First-principles data

the aqueous cleavage of the Hf-O bond of Hf(OH)3-OY(OH)2(H2O) (a cluster model of doped or mixed HfO2) by HF with H3O⁺, 3 further explicit waters, etchant at 1 mol/L, its parts already together, a path on which the metal first binds the new group | ωB97M-V/SMD//B3LYP-D4 (remark: this method missed its lab check; in ωB97M-V/SMD it lies below a neighboring minimum, so is no barrier from that side; includes the metal's uptake of water; the metal may hold too few waters; forms with a further bridge, which can be much lower, were left out) | relative free energy of the second transition structure (H transfer) at 25 °C, with the sum of the isolated reactants set to zero -201.9 kJ mol⁻¹ | TS3 free energy vs. free reactants (Hf-O bond rupture, 25 °C) -203.0 kJ mol⁻¹
Ge–Ge bond cleavage in GeH(GeH3)2-GeH3 (Ge cluster model) by H2O, assisted by H3PO4, in aqueous solution, adduct-free direct pathway, 1 M etchant, 3 added explicit waters | ωB97M-V/SMD//B3LYP-D4 (remark: this method missed its lab check; in ωB97M-V/SMD it lies below a neighboring minimum, so is no barrier from that side) | relative free energy of the second transition structure (H transfer) at 25 °C, with the sum of the isolated reactants set to zero 162.1 kJ mol⁻¹
breaking of the Si-O bond in a cluster model of SiO2, Si(OH)2F-OSiH3, on reaction with HF2⁻ in the aqueous phase, 2 additional explicit water molecules, 1 M etchant, associative mechanism | ωB97M-V/SMD//B3LYP-D4 (remark: this method missed its lab check; in ωB97M-V/SMD it lies below a neighboring minimum, so is no barrier from that side; the vibrations don't confirm a saddle) | relative free energy of the second transition structure (H transfer) at 25 °C, with the sum of the isolated reactants set to zero 19.9 kJ mol⁻¹
the aqueous cleavage of the Si-O bond of Si(CH=CH2)(CH3)2-OSiH3 (a cluster model of a silylated oxide or low-k film) by HF, 3 further explicit waters, etchant at 1 mol/L, associative path | ωB97M-V/SMD//B3LYP-D4 (remark: this method missed its lab check; in ωB97M-V/SMD it lies below a neighboring minimum, so is no barrier from that side) | Gibbs free energy ΔG at 25 °C of the second transition state, involving cleavage of the Si–O bond and 2 hydrogen transfers, referenced to infinitely separated reactants 93.5 kJ mol⁻¹
aqueous-phase scission of the silicon–germanium bond in SiH2(GeH3)-GeH3 (a molecular model for SiGe) by HF, 4 additional explicit water molecules, 1 M etchant, associative mechanism | r2SCAN-D4/SMD//B3LYP-D4 (remark: this method missed its lab check; in ωB97M-V/SMD it lies below a neighboring minimum, so is no barrier from that side) | Gibbs free energy of TS2 (Si–Ge bond cleavage) relative to the separated reactants at 25 °C 88.9 kJ mol⁻¹ | G_rel of the 3rd TS (H transfer, T = 25 °C, zero at separated reactants) 84.9 kJ mol⁻¹
the aqueous cleavage of the Mo-O bond of MoO2(OH)-OMoO2OH (a cluster model of MoO3) by HBr, 3 further explicit waters, etchant at 1 mol/L, its parts already together, a path on which the metal first binds the new group | LC-ωPBE-D3(BJ)/SMD//B3LYP-D4 (remark: this method missed its lab check; the vibrations don't confirm a saddle; includes the metal's uptake of water; the metal may hold too few waters; forms with a further bridge, which can be much lower, were left out) | Gibbs free energy of TS2 (Mo–O bond cleavage) relative to the separated reactants at 25 °C 38.5 kJ mol⁻¹
aqueous cleavage of the Si-O bond of Si(C(CH3)3)(OH)2-OSiH3 (a cluster model of a low-k film or a silane's monolayer) by water (helped by H3PO4), 3 additional explicit water molecules, 1 M etchant, associative mechanism | ωB97M-V/C-PCM//B3LYP-D4 (remark: this method missed its lab check; in ωB97M-V/SMD it lies below a neighboring minimum, so is no barrier from that side; a structure keeps a stray imaginary mode) | G(TS2) − G(separated reactants) for Si–O bond breaking with H transfer at 25 °C 115.6 kJ mol⁻¹
water-induced In–P bond scission in aqueous In(OH)2(H2O)-PH2 (a molecular model of InP), pure-water hydrolysis, 3 explicit water molecules added | ωB97M-V/C-PCM//B3LYP-D4 (remark: this method missed its lab check; no saddle was found, so a constrained structure stands in for it; includes the metal's uptake of water; the metal may hold too few waters) | Gibbs free energy of TS2 (In–P bond cleavage) relative to the separated reactants at 25 °C 25.5 kJ mol⁻¹
attack of H3PO4(aq) that breaks the Si–N bond of SiF3-N(SiH3)2 (a cluster representing silicon nitride), 2 additional explicit water molecules, 1 M etchant, associative mechanism | LC-ωPBE-D3(BJ)/SMD//B3LYP-D4 (remark: this method missed its lab check; in ωB97M-V/SMD it lies below a neighboring minimum, so is no barrier from that side) | relative free energy of the second transition structure (H transfer) at 25 °C, with the sum of the isolated reactants set to zero 14.3 kJ mol⁻¹
the aqueous cleavage of the Si-O bond of Si(OSiH3)(OH)F-OSiH3 (a cluster model of SiO2) by HF with HCl, 3 further explicit waters, etchant at 1 mol/L, its parts already together, associative path | r2SCAN-D4/SMD//B3LYP-D4 (remark: this method missed its lab check; in ωB97M-V/SMD it lies below a neighboring minimum, so is no barrier from that side) | relative free energy of the second transition structure (H transfer) at 25 °C, with the sum of the isolated reactants set to zero 34.8 kJ mol⁻¹
aqueous-phase reaction of H3PO4, aided by H3O⁺, with the silicon nitride model compound Si(NH2)3-N(SiH3)2 to break the Si–N bond, associative reaction path, 1 M etchant as a preformed complex, 3 added explicit waters | ωB97M-V/C-PCM//B3LYP-D4 (remark: this method missed its lab check; in ωB97M-V/SMD it lies below a neighboring minimum, so is no barrier from that side) | relative free energy of the second transition structure (H transfer) at 25 °C, with the sum of the isolated reactants set to zero -61.9 kJ mol⁻¹ | ΔG(TS4) vs. separated reactants (H transfer, 25 °C) -108.6 kJ mol⁻¹
water-induced Si–F scission in Si(OH)3-F under aqueous conditions, extra explicit H2O: 6, medium: pure water, mechanism: associative | LC-ωPBE-D3(BJ)/SMD//B3LYP-D4 (remark: this method missed its lab check; in ωB97M-V/SMD it lies below a neighboring minimum, so is no barrier from that side) | relative free energy of the second transition structure (H transfer) at 25 °C, with the sum of the isolated reactants set to zero 35.6 kJ mol⁻¹